Computed values

When S at the O position (SO) in monoclinic HfO₂ (#14) (3-fold Hf-coordinated O site, mean distance 2.08 Å, total magnetic moment 0 μB for q = +8 and 1 μB for q = +7) is calculated with r²SCAN (remark: it has rearranged away from the named sites; the same atoms are lower as another defect; one charge is never the lowest (negative U); an unsure charge correction; one vibration describes it poorly; such values missed their lab check), the ħΩ (charge +8, +8/+7 configuration coordinate) is 36 meV, the Huang–Rhys factor for lattice relaxation after the charge-state change +8 → +7, evaluated in charge state +7 is 99 and the ħΩ (charge +7, +8/+7 configuration coordinate) is 26 meV.